Simulation summary

Within MS-PBEl, Mo6BGe2 (P-31m, no. 162) (remark: doubtful: the cell and its end members may not have kept one structure) is found to have an excess enthalpy over a mechanical mixture of P-31m Mo2Ge and P-31m Mo2B of -17.19 meV per atom.